DFT results

When wurtzite Al0.67Sc0.33N with B on 2.08% of the cation sites (stress-free, one quasi-random Al31Sc16BN48 cell, uniform polarization reversal through the layered hexagonal structure) is calculated with LDA, the half the switched polarization along c is 107.6 μC/cm².
When one Cl2 molecule in densified a-SiO₂ (diffusion bottleneck of a single cell, in an Si10O10 ring, centered 2.14 Å from the closest atom of the guest-free glass, closest contact d(Cl–O) = 2.39 Å) is calculated with transition-state theory on r2SCAN+rVV10 (remark: not checked against measurements; the glass is a bond-switching model; for the intact gas, which may also react with the glass; uncertain by an order of magnitude or more; a real film may be far more permeable), the log10 permeability coefficient (mol m⁻¹ s⁻¹ Pa⁻¹) for that cell at 25 °C, dilute gas is -64.7, the log10 permeability coefficient (mol m⁻¹ s⁻¹ Pa⁻¹) for that cell at 200 °C, dilute gas is -46.9, the log10 permeability coefficient (mol m⁻¹ s⁻¹ Pa⁻¹) for that cell at 400 °C, dilute gas is -37.9 and the log10 permeability coefficient (mol m⁻¹ s⁻¹ Pa⁻¹) for that cell at 900 °C, dilute gas is -28.6.